{"compound": "antiperovskite PbSr3O", "space_group": "Pm-3m, #221", "system": "(110) biaxial strain, ε = +1%", "method": "PBEsol", "lowest optical phonon at the zone centre (negative if imaginary) [cm⁻¹]": 63.84}
{"compound": "Sc2SnSe4", "space_group": "R-3m, #166", "method": "HSE06", "calculated band gap [eV]": 1.24}
{"compound": "AuInSn2", "space_group": "P4/mmm", "method": "PET-OMat-S (machine-learned potential)", "volume [Å³/atom]": 25.1}
{"compound": "CrTi4", "space_group": "I4/m, #87", "method": "HSE12s", "remark": "without LO-TO splitting", "highest zone-center phonon frequency [cm-1]": 312}
{"compound": "Sr4SeTe3", "space_group": "Cmmm", "method": "PBEsol", "transverse speed of sound in a polycrystal [km/s]": 2.185, "elastic Debye temperature [K]": 221.5}
{"compound": "ZnCd3S3Te", "space_group": "Pm, #6", "system": "(010) biaxial strain, ε = +0.5%", "method": "PBEsol", "volume [Å³/atom]": 25.5}
{"compound": "AlGa4Sb4As", "space_group": "I-4m2, #119", "method": "PBEsol", "volume [Å³/atom]": 27.5}
{"compound": "Hg5SSeTe3", "space_group": "Cm, #8", "method": "r2SCAN", "calculated band gap [eV]": 0.00}
{"compound": "SrPb5Te6", "space_group": "C2/m", "method": "HSE06", "density [g/cm³]": 7.427, "mean distance to the nearest neighbour [Å]": 3.254, "lattice constant a [Å]": 8.029, "lattice constant b [Å]": 13.90, "lattice constant c [Å]": 8.026, "β of the conventional cell [°]": 109.5}
{"compound": "Zn2PdMg3", "space_group": "P4/mmm, #123", "method": "PET-MAD-S 1.6 (machine-learned potential)", "remark": "without LO-TO splitting", "highest zone-center phonon frequency [cm-1]": 289}
{"compound": "rock salt indium(III) phosphide", "space_group": "Fm-3m, #225", "system": "(110) biaxial strain, ε = -0.5%", "method": "vdW-DF-C09", "lowest optical phonon at the zone centre (negative if imaginary) [cm⁻¹]": 171.4}
{"compound": "PbSnHg2P4", "space_group": "I-4, #82", "method": "PBEsol", "bulk modulus [GPa]": 62}